We ran r²SCAN+rVV10 on pyrite-type osmium ditelluride and found that its E_form is -0.1 eV/atom.
We ran hybrid DFT (HSE06) on garnet-type Li3La3Te2O12 and found that its E_form is -2.4 eV/atom.
We ran DFT (r2SCAN) on PdReN2 [P63/mmc, hexagonal] and found that its E_form is -0.2 eV/atom.
When Cs3Hf12N16 [R32] is calculated with r²SCAN+rVV10, the E_form is -1.7 eV/atom.